Simulation summary

With PET-OMat, by classical dynamics, we obtain for Fe3 Mn3 Ni2 Zr4 (P-6m2) (element: Mn, temperature: 1200, vacancies: 2) (remark: an upper limit) a log₁₀ of the manganese self-diffusion coefficient (or its upper limit) from molecular dynamics with a universal machine-learning potential at 1200 K with 2% of Mn sites vacant of -8.04 cm²/s.